Calculated properties

r2SCAN with half a core hole predicts that the mean spectrum of 8 random O atoms in amorphous Ga-Zn oxide (Ga:Zn = 2:1) (defect-free, quenched sample 3, 1 eV broadening, energy scale calibrated to ZnO's measured peak) (remark: such values missed their lab check; a learned potential made the glass) has an oxygen K-edge XAS onset (0.25 Mb cross-section threshold) of 532.69 eV, an O K-edge XAS centroid (528–548 eV) of 539.26 eV and an energy of the absorption maximum in the single-peaked O K-edge spectrum of 538.3 eV.
transition-state theory on r2SCAN+rVV10 with RPBE's prefactor gives a single Ta adatom at a triangular-microfacet step edge (B step) on the (0001) face of Co (remark: this method missed its lab check on barriers) a downhill hop rate across the step edge, per path, 25 °C of 1.3e-10 s⁻¹, a downhill hop rate across the step edge, per path, 100 °C of 3.7e-06 s⁻¹, a downhill hop rate across the step edge, per path, 250 °C of 0.44 s⁻¹ and a downhill hop rate across the step edge, per path, 400 °C of 290 s⁻¹.
PBEsol predicts that Sb/Ag(100), single adatom at a close-packed step (remark: the same calculation in r2SCAN+rVV10 missed its lab check on barriers) has a terrace hopping barrier, upper terrace of 0.816 eV, an activation energy for adatom hopping along the foot of the step of 0.400 eV, a step-descent barrier by hopping, from the upper step edge of 1.223 eV, an ES barrier for descent by hopping, E_saddle(step) − E_saddle(terrace) of 0.385 eV, an activation energy for step descent via the exchange mechanism, starting at the upper edge of 0.571 eV and an ESB for descent by exchange (descent transition state relative to terrace transition state) of -0.266 eV.
PBEsol gives the band of the antisymmetric C-H stretch of CH3 bonded to C (4 modes per cell) at the reacting site before the step O-AlMe(OiPr)* + H2O → O-Al(OH)(OiPr)* + CH4 (earlier: AlMe2(OiPr) monomer binds at O-H and loses Me as CH4) on a-InGaZnO4 surface at a coverage of 6.9 OH/nm² (supercell cross-section 1.2 nm²) (remark: not checked against measurements; one small patch, and a learned potential made the glass; rough, from few k-points) an infrared band strength per cell, summed over the two in-plane axes of 40 km/mol.
PBEsol gives the band of the antisymmetric Si-O stretch of O bonded to C and Si (mixed with the O-C stretch of CH3 bonded to O; one mode per cell) at the reacting site after the step Si-H* + SiPh(OMe)3 → Si-SiPh(OMe)2* + MeOH on Si(100)-(2×1), with one H on each dimer atom (1.2 nm² cell) (remark: not checked against measurements; the product may have lower forms) an infrared intensity per cell for polarization perpendicular to the surface of 9.2 km/mol.
RPBE//rev-vdW-DF2 gives the H-transfer step from adsorbed CH3CH to the Rh(100) surface, CH3CH* → CH3C* + H* (remark: not checked against measurements) a surface reaction energy ΔE, each adsorbate in its own cell of -0.74 eV.
r2SCAN + T-matrix and Boltzmann transport predicts that an aluminum substitutional on silicon in β-N4Si3 (charge state q = 0, spin S = 1/2, defect density 1×10²⁰ cm⁻³, relaxation time approximation at 300 K) (remark: this method missed its lab check; leaves out scattering by the defect's spin or reorientation; this method makes the pure crystal's conductivity far too high; sensitive to a small gap between the defect's levels) has a frequency below which phonons carry 50% of the heat of 3.8 THz and a phonon MFP at 50% thermal conductivity accumulation of 360 nm.
PBEsol gives polar orthorhombic (Pca21) ZrO2 with Mg on 6.25% of the cation sites and compensating vacancies on 3.12% of the O sites (clamped to the polar phase's (001) plane at 0% biaxial strain, in its own lowest orientation, one quasi-random Zr30Mg2O62 cell) (remark: not checked against measurements; the polar phase is strongly distorted; the best-oriented polar phase is strongly distorted) a total energy difference with respect to the Pca2_1 ferroelectric film of -2.1 meV per formula unit.
rev-vdW-DF2 predicts that the band of the bend of IrH bonded to 9 Ir and Si (one mode per cell) at the reacting site after the step SiH2Cl* → SiH2* + Cl* (earlier: SiH2Cl2 dissociates at its bond to Cl) on bare Ir(111) (1.0 nm² cell) (remark: such values missed their lab check in r2SCAN+rVV10; one H had left the Si atom beforehand, which the equation doesn't show; the product may have lower forms) has a ν̃_harm of 349 cm-1.
RPBE predicts that Cu diffusion along the coincidence interface of Rh(111) with Si-terminated 3C-SiC(111) (domain-matched at 4:3 surface unit cells, 30° twist, SiC carrying strains of 0.7% and 0.7%) (remark: the same calculation in r2SCAN missed its lab check; an idealized interface; may depend on the cell's width) has an energy of the Cu interstitial/interstitialcy relative to the lowest-energy Cu configuration there of 3.10 eV.
HSE06 on r2SCAN+rVV10 geometries predicts that w-ZnS:Cd with Cd at 50% of cation sites (fully relaxed, single Zn24Cd24S48 SQS) (remark: this method missed its lab check) has a calculated E_gap (counting any defect levels) of 2.69 eV.
r2SCAN+rVV10 on rescaled r2SCAN geometries gives an interstitial boron atom in tetragonal Ta (space group P4_2/mnm, No. 136) (lowest-energy site, B coordinated by 7 Ta, relative to α-rhombohedral B) (remark: the same calculation in r2SCAN missed its lab check on heats of solution) a dissolution energy neglecting zero-point vibrations of -0.43 eV.
r2SCAN gives polar orthorhombic (Pca21) HfO2 with Sr on 6.25% of the cation sites and W on 6.25% of the cation sites (stress-free, one quasi-random Hf28Sr2W2O64 cell, uniform polarization reversal with oxygen crossing the cation planes, through Pbcm) (remark: not checked against measurements) a ferroelectric switching energy barrier of 154.0 meV per formula unit, an energy difference between the reversed and initial states at fixed dopant positions of 1.4 meV per formula unit and a c-axis spontaneous polarization, half the polarization change on switching of 70.4 μC/cm².
r2SCAN ΔSCF on r2SCAN+rVV10 geometries gives a surface O atom (bonded to Si, and to Zn of the adsorbate; level with the adsorbate-free surface's top heavy atom) beside the adsorbed product of the step O-H* + ZnEt2 → O-ZnEt* + C2H6 on dimerized (100) face of Si0.5Ge0.5, each dimer carrying OH on its silicon atom and H on its germanium atom, with the OH groups zigzagging from side to side along the row (θ = 0.82 nm⁻²) (remark: its lab check passed, but had no case like this; one random arrangement of the alloy; the product may have lower forms) an O 1s BE (vs. E_vac of the adsorbate-free surface, one-point calibration to experiment) of 535.00 eV.
BEEF-vdW on rev-vdW-DF2 geometries gives an ordered monolayer of the silanetriol C12H28O3Si (O-H* + R-Si(OH)3 → O-Si(OH)2R* + H2O, R = dodecyl) on monoclinic HfO2(001) hydroxylated to 7.6 bridging OH nm⁻² (coverage 3.79 molecules nm⁻², 1 per surface cell) (remark: not checked against measurements; the silanes aren't cross-linked) a grafting energy per molecule from the vapour onto the ungrafted surface (favourable when negative) of -1.34 eV.
r2SCAN with half a core hole predicts that an O atom (neighbours Ga at 1.93 Å (which has 5 O), In at 2.11 Å (6 O), In at 2.18 Å (5 O); 1.87 Å from the defect) at an O vacancy (charge +2; the missing O was bonded to 3 In and 1 Ga; nearest metals Ga at 2.1 Å, In at 2.2 Å, In at 2.6 Å, In at 2.6 Å and Ga at 3.3 Å) in amorphous oxide of In and Ga in the atomic ratio 2:1 (remark: such values missed their lab check; a learned potential made the glass) has an oxygen K-edge absorption threshold shift ΔE relative to the same atom in the absence of the defect of -0.11 eV and an O K-edge absorption centroid shift relative to the same atom without the defect of -0.15 eV.
r2SCAN+rVV10 gives the ligand transfer F* + AlCl(CH3)2 → Cl* + AlF(CH3)2, which hands Cl to a top Ga atom (originally bonded to 3 F and 2 O) on fluorinated β-Ga2O3(010) with 11.6 F/nm² (1.37 nm^2 surface supercell) (remark: not checked against measurements; the surface is metastable, as it has a lower form) a relative energy of the most stable bound configuration found, referenced to the separated reactants of -3.23 eV.
LAK on r2SCAN geometries gives a Ga atom (bonded to 5 O at 1.86 to 2.14 Å) in amorphous oxide of Ga and Zn in the atomic ratio 5:1 (sample 7, generated by quenching, no defect introduced) (remark: such values missed their lab check; a learned potential made the glass) a ⁷¹Ga quadrupole coupling C_Q (eQV_zz/h) of 22.7 MHz.
ωB97X-D3(BJ) predicts that the activated complex in the gas-phase protolytic reaction between MoO(OH)Cl3 and H2O that yields MoO(OH)2Cl2 and HCl (reaction path with spin multiplicity 1) has a Mo···Cl separation in the bond undergoing cleavage of 3.02 angstrom, a MBO(Mo–Cl) for the breaking bond of 0.34, a H···O separation in the bond undergoing cleavage of 1.32 angstrom, a MBO(H–O) for the breaking bond of 0.32, an incipient Mo–O bond distance of 2.04 angstrom and a Mayer bond order of the forming Mo-O bond of 0.68.
ωB97M-V/SMD//B3LYP-D4 predicts that the aqueous cleavage of the Si-O bond of Si(CH2OH)(OH)2-OSiH3 (a cluster model of a low-k film or a silane's monolayer) by HF (3 further explicit waters, etchant at 1 mol/L, associative path) (remark: this method missed its lab check) has a ΔG‡ component at 25 °C from the electronic energy in vacuum of -31.3 kJ/mol, a continuum solvation contribution to the Gibbs energy of activation at 25 °C of 5.7 kJ/mol, a zero-point vibrational energy (ZPVE) contribution to the Gibbs energy of activation at 25 °C of 18.5 kJ/mol, a thermal correction to ΔH‡ at 25 °C (ZPE not included) of -6.2 kJ/mol and an entropy term (-TΔS) of the free energy barrier at 25 °C of 64.6 kJ/mol.
r2SCAN on r2SCAN+rVV10 geometries gives a surface Ti atom (bonded to 5 O, and to F of the adsorbate; 1.6 Å below the adsorbate-free surface's top heavy atom) beside reacted HF (split into F (on Ti) and H (on O)) on hydroxylated anatase TiO2(001) at a terminal OH coverage of 4.7 nm⁻² (θ = 0.78 nm⁻²) (remark: the real surface's full reconstruction is left out; other products may be lower) a net Bader charge of the titanium atom in the ground state of 2.36 e and a Q_Bader of Ti (final state, incl. core-hole charge) of 2.15 e.
ωB97M-V/SMD//B3LYP-D4 with 12 explicit outer waters gives aqueous-phase [Ni(HO2)(H2O2)(O2)(H2O)3] (octahedral, quartet, ligand bound by 2 O and 1 OH, protonated at O ×2 and coordinated O; ligand, in any protonation state: peroxide) (remark: a ligand is largely a radical, so the oxidation state is only formal) a sum of IAO charges on the outer-shell water molecules of 0.20 e.
ωB97M-V/SMD//B3LYP-D4 with no outer waters predicts that aqueous-phase [Hf(C6H5O3)(OH)3(H2O)] (distorted octahedral, singlet, ligand bound by 1 carbonyl O and 1 phenolic O; ligand, in any protonation state: maltolate) has a HOMO energy of -8.614 eV, an E_LUMO (possibly a diffuse state) of 0.379 eV, a continuum solvation free energy ΔG_solv of -149.4 kJ/mol and a total dipole moment of 14.77 D.
r2SCAN+rVV10 predicts that the reaction In(THF)* + 3 F* → In vacancy + InF3(THF)(g) at a top In atom (originally bonded to 6 F) on InF3(01-12) slab (1.17 nm^2 surface supercell) (remark: not checked against measurements) has a ΔE_des of the etch product of 4.73 eV.
r2SCAN on HSE06 geometries predicts that W on C's site in C (space group Fd-3m) (charge 0, spin 1, about Td symmetry, nucleus: C with 4 C at 1.54 to 1.56 Å, 2.96 Å from the atom with the most spin, mean of 12 alike) has a net unpaired spin inside the atomic Voronoi polyhedron of 0.003 electrons.
G0W0@ωB97X-D3(BJ)//ωB97X-D3(BJ) predicts that gaseous GeHEt (name: ethylhydridogermanium) (remark: not checked against measurements) has a BE of occupied level 8 (levels counted from the highest, degeneracies grouped) of 20.5 eV and a BE of occupied level 9 (levels counted from the highest, degeneracies grouped) of 24.2 eV.
binary-encounter-Bethe (BEB) theory on G0W0 levels//ωB97X-D3(BJ) gives gaseous MoO2Cl2(AsH3) (name: (arsine)dichlorodioxomolybdenum) (remark: not checked against measurements) an electron-impact TICS at 100 eV of 18.4 Å², an electron-impact TICS at 200 eV of 14.7 Å², an electron-impact TICS at 500 eV of 8.66 Å² and an electron-impact TICS at 1000 eV of 5.26 Å².
PBE0-D3(BJ)/SMD//B3LYP-D4 gives the aqueous cleavage of the Si-N bond of SiH3-NHSiH3 (a cluster model of hydrogen-rich nitride or polysilazane) by F⁻ (3 added explicit waters, c(etchant) = 1 mol/L, along the associative path) (remark: this method missed its lab check; rough, as its top isn't a saddle; ωB97M-V's Si-N barriers are far below those from measured etch rates) a log10 k (Eyring, per bond, k in s⁻¹, 25 °C, 1 M etchant) of -1.4.
r2SCAN predicts that an O atom (bonded to 2 In and 1 Ga; 3.84 Å from the defect) at interstitial H (charge -1; as H on metal; nearest metals In at 1.7 Å, In at 3.0 Å, Ga at 3.1 Å, Ga at 3.3 Å and Ga at 3.6 Å) in amorphous indium gallium zinc oxide with an atomic ratio of In:Ga:Zn = 2:3:1 (remark: not checked against measurements; a learned potential made the glass; usually not the lowest form at this charge; without the cell's charged background, about 0.2 eV higher per unit of positive charge; with the core hole its sign may differ) has an O 1s BE shift (initial state only) vs. mean O BE of the defect-free film of 0.04 eV and an initial-state oxygen 1s core-electron binding energy minus that of the same atom without the defect of -0.04 eV.
LAK on r2SCAN geometries gives an In atom (bonded to 5 O at 2.09 to 2.21 Å) in In2O3 in the amorphous phase (sample 6, generated by quenching, no defect introduced) (remark: such values missed their lab check, which had only other elements; a learned potential made the glass) a QCC C_Q for In-115 of 316 MHz.
r2SCAN with semicore states predicts that an O atom (bonded to 3 In and 1 Zn at 1.99 to 2.21 Å) in amorphous In-Zn oxide (In:Zn = 2:1) (defect-free, quenched sample 6) (remark: such values missed their lab check; a learned potential made the glass) has a NQCC C_Q for ¹⁷O of -3.01 MHz.
r2SCAN+rVV10 predicts that a ferroelectric Pca2_1 Hf0.5Zr0.5O2(001) film sandwiched between O-terminated IrO2(100) electrodes under short-circuit conditions (8 cation planes thick, ordered alloy, rutile IrO2 strained to fit the film, abrupt single-domain model, polarization counted from cubic fluorite, with 1/2 O removed for each outermost cation at its top interface, polarized toward the top interface, at the interface that the polarization points away from) (remark: not checked against measurements; an electrode reconstructed; the film became distorted at an interface; the film reconstructed here) has an interfacial Hf–Ir contact density (Hf in the film, Ir in the electrode) of 6.3 per nm², a minimum d(Hf–Ir) across the interface (film Hf, electrode Ir) of 3.05 angstrom and an avg. contact length, film Hf to electrode Ir of 3.22 angstrom.